PBE+D3 run on ZnSnSb2 in I-42d, (110) surface, 8.9 Å film (remark: doubtful: it includes the strain energy of another functional's geometry) finished: surface energy = 0.62 J/m²
DFT (PBEsol) run on tetragonal CrTiHfN₃ in I4mm, (110) surface plane, 4.3 Å film finished: net moment = 0.27 μB per atom
MACE-MPA-0 (machine-learned potential) run on cubic GaTa₄Se₈ in F4̄3m, (001) surface plane, 15.5 Å film finished: surface energy = 0.28 J/m²
PBE+D3(BJ) run on CdCl2-type NiCl2 in R-3m, sheet, 2 layers finished: largest spin moment on one atom = 1.473 μB
DFT (PBEsol) run on monoclinic Ni₃Sn₂Sb₂ in C2/m finished: lattice constant a = 12.11 Å, lattice constant b = 4.018 Å, lattice constant c = 5.303 Å, density = 8.771 g/cm³, mean distance to the nearest neighbour = 2.574 Å, β of the conventional cell = 105.3 °
MACE-MPA-0 (machine-learned potential) run on cubic ordered ZnTe₀.₂₅Se₀.₇₅ in P4̄3m, neutral Te-on-Se antisite defect, 32-atom cell, from the pure elements finished: defect formation energy = 0.48 eV
PBE+rVV10L run on rhombohedral WSSe in R3m, two-dimensional crystal, 3 layers (remark: doubtful) finished: mean electron mass = 0.68 electron masses
rev-vdW-DF2 run on hexagonal WMoSe₂Te₂ in P6̄m2, In dopant on a W site, 1 in 4 finished: lattice constant a = 3.401 Å, lattice constant c = 14.26 Å, mean distance from the doped site to its 6 nearest neighbours = 2.959 Å, change in volume per atom = 4.357 %
Stillinger-Weber (force field) run on monoclinic Cd₂ZnS₃ in C2, (100) surface plane, 12.0 Å film finished: surface energy = 1.00 J/m²
DFT (PBE) run on InGaSb2 in P3m1, (11-20) surface, 8.9 Å film finished: computed band gap = 1.00 eV [measured: bulk Ga0.5In0.5Sb (alloy, F-43m): band gap 0.43 eV]
DFT (PBEsol) run on rhombohedral Li₁₆Nb₂N₈O in R3̄, Na dopant on a Li site (next to 5 Li and 4 N), 1 in 16 (remark: doubtful: it includes the strain energy of another functional's geometry) finished: substitution energy = 1.41 eV
DFT (PBEsol) run on orthorhombic In₂O₃ in Pbca, neutral In vacancy (site 1 of 2), 40-atom cell, O-rich finished: defect formation energy = 4.86 eV
DFT (PBE) run on monoclinic Ga₄AsPSb₂ in Pm finished: mean distance from As to its 4 nearest neighbours = 2.502 Å, mean distance from P to its 4 nearest neighbours = 2.437 Å
PBE+D3(BJ) run on monoclinic ordered Ge₀.₅Si₀.₅O₂ in C2, N dopant on an O site (site 2 of 5), 6.25% N finished: computed widest gap near the Fermi level = 1.795 eV, computed gap between filled and empty levels = 1.121 eV
DFT (PBE) run on tetragonal Sr₂FeO₄ in I4/mmm, (001) surface plane, 6.2 Å film finished: largest spin moment on one atom = 2.774 μB
DFT-LDA run on rhombohedral MnS in R3̄m finished: largest spin moment on one atom = 3.847 μB [measured: MnS (α, Fm-3m): ordered moment 5 μB (for Mn, low temperature, neutron diffraction)]